Formula & Space group & Method & CIE 1976 lightness & a* coordinate in CIELAB color space & Yellowness (b*) & CIELAB chroma C* \\
\hline
La7Al & Fm-3m & r²SCAN & 90 & -3 & 2 & 4 \\
La2Pt2In & Cmmm & r²SCAN & 73 & 2 & 3 & 4 \\